Simulation summary

rVV10 predicts that monoclinic ordered Al0.5Ga0.5Te (Cm) has a lowest optical-branch frequency at the BZ center (negative for an imaginary mode) of 40.28 1/cm.
HSE06 predicts that orthorhombic Ni5Nb (Cmmm) has a lowest optical-branch frequency at the BZ center (negative for an imaginary mode) of 158.3 1/cm.
HSE06 gives CaPtSiGe2 (I4mm) (+2.4% biaxial strain in the (110) plane, other dimensions held) a lowest optical-branch frequency at the BZ center (negative for an imaginary mode) of 97.73 1/cm.
r²SCAN predicts that HfThCl8 (I-4m2) (+1.5% biaxial strain in the (110) plane, other dimensions held) has a lowest optical-branch frequency at the BZ center (negative for an imaginary mode) of 42.58 1/cm, an orientationally averaged electronic relative permittivity εr,∞ of 3.749 and a directionally averaged long-wavelength refractive index of 1.936.
SevenNet-l3i5 (machine-learned potential) predicts that rhombohedral Zn4CdSe4Te (R3m) (+0.8% equibiaxial strain in (11-20)) has a lowest optical-branch frequency at the BZ center (negative for an imaginary mode) of 24.64 1/cm.
HSE06 gives rhombohedral Al2In3P2As3 (R3m) (+1% equibiaxial strain in (0001)) a lowest optical-branch frequency at the BZ center (negative for an imaginary mode) of 39.05 1/cm.
r²SCAN gives monoclinic SnSrSb2O8 (C2/m) a lowest optical-branch frequency at the BZ center (negative for an imaginary mode) of -47.78 1/cm, an orientationally averaged electronic relative permittivity εr,∞ of 3.493 and a directionally averaged long-wavelength refractive index of 1.869.
PET-OMAD-S (machine-learned potential) predicts that MgBeGe2P4 (I-4) has a lowest optical-branch frequency at the BZ center (negative for an imaginary mode) of 109.9 1/cm.
SOGGA predicts that tetragonal AgZnBa2N (P4/mmm) has a lowest optical-branch frequency at the BZ center (negative for an imaginary mode) of 31.02 1/cm.
HSE06 predicts that monoclinic Sn2CdPbSe4 (C2/m) has a lowest optical-branch frequency at the BZ center (negative for an imaginary mode) of 20.44 1/cm.
PET-OMat-S (machine-learned potential) gives rhombohedral Bi2Pt2Pd (R-3m) a lowest optical-branch frequency at the BZ center (negative for an imaginary mode) of 70.13 1/cm.
HSE06 predicts that tetragonal Ag4Nb (I4/m) has a lowest optical-branch frequency at the BZ center (negative for an imaginary mode) of 112.0 1/cm.
PBEsol predicts that tetragonal Cu3CoTi4 (P4mm) has a lowest optical-branch frequency at the BZ center (negative for an imaginary mode) of 53.25 1/cm.
PBEsol predicts that hexagonal AuSrGe (P-6m2) has a lowest optical-branch frequency at the BZ center (negative for an imaginary mode) of 90.35 1/cm.
r²SCAN gives orthorhombic Rh2Ti (Cmmm) a lowest optical-branch frequency at the BZ center (negative for an imaginary mode) of 97.71 1/cm.
r²SCAN gives trigonal VSnAsO6 (P312) (remark: not the ground state) a lowest optical-branch frequency at the BZ center (negative for an imaginary mode) of 179.2 1/cm.
HSE06 predicts that tetragonal ZnHg2Cd2S5 (I-4m2) (-1.5% equibiaxial strain in (001)) has a lowest optical-branch frequency at the BZ center (negative for an imaginary mode) of 28.17 1/cm.
MACE-MPA-0 (machine-learned potential) gives orthorhombic FeMnCo2Sc2Ge4 (C222) (remark: not the ground state) a lowest optical-branch frequency at the BZ center (negative for an imaginary mode) of 74.05 1/cm.
PET-OMat-S (machine-learned potential) gives orthorhombic PbZnCu2S2Se2 (Fmm2) a lowest optical-branch frequency at the BZ center (negative for an imaginary mode) of 59.38 1/cm.
HSE06 predicts that B2 RuSi ([110], [001] shear strain component = +2.25%) has a lowest optical-branch frequency at the BZ center (negative for an imaginary mode) of 200.8 1/cm.
HSE03 gives Ta4W (R-3m) a lowest optical-branch frequency at the BZ center (negative for an imaginary mode) of 129.1 1/cm.
PET-OMAD-S (machine-learned potential) predicts that rhombohedral Al2CaSb2 (R-3m) has a lowest optical-branch frequency at the BZ center (negative for an imaginary mode) of 69.25 1/cm.
PBEsol predicts that Rb3Li2I5 (Imm2) (on the lattice of Cs3Li2I5) has a lowest optical-branch frequency at the BZ center (negative for an imaginary mode) of 15.65 1/cm, an orientationally averaged electronic relative permittivity εr,∞ of 3.261 and a directionally averaged long-wavelength refractive index of 1.806.
HSE06 gives rhombohedral Zn3Cd4S6Se (R3m) ((0001)-plane biaxial strain: +1%, cell clamped out of plane) a lowest optical-branch frequency at the BZ center (negative for an imaginary mode) of 26.24 1/cm.
rVV10 gives orthorhombic CdPb3SSe3 (Imm2) a lowest optical-branch frequency at the BZ center (negative for an imaginary mode) of 25.79 1/cm.
r²SCAN gives rhombohedral Zn4Mg3S5Se2 (R3m) a lowest optical-branch frequency at the BZ center (negative for an imaginary mode) of 30.67 1/cm.
PET-OMat-S (machine-learned potential) predicts that Ni (Pm-3n) has a lowest optical-branch frequency at the BZ center (negative for an imaginary mode) of 82.25 1/cm.
HSE06 predicts that tetragonal Mg2RuSc2 (I4/mmm) has a lowest optical-branch frequency at the BZ center (negative for an imaginary mode) of 120.2 1/cm.
PET-OMat-S (machine-learned potential) predicts that rhombohedral AlRh3Y2 (R-3m) has a lowest optical-branch frequency at the BZ center (negative for an imaginary mode) of 69.72 1/cm.
r²SCAN gives La2Pt4ZnAg3 (C222) (-1% biaxial strain in the (100) plane) a lowest optical-branch frequency at the BZ center (negative for an imaginary mode) of 40.93 1/cm.
SevenNet-l3i5 (machine-learned potential) gives monoclinic Mg2Cd4Se3STe2 (C2) a lowest optical-branch frequency at the BZ center (negative for an imaginary mode) of 34.45 1/cm.
PET-OMAD-S (machine-learned potential) gives orthorhombic Ga2Al3PAs4 (Imm2) (at 1 GPa) a lowest optical-branch frequency at the BZ center (negative for an imaginary mode) of 61.55 1/cm.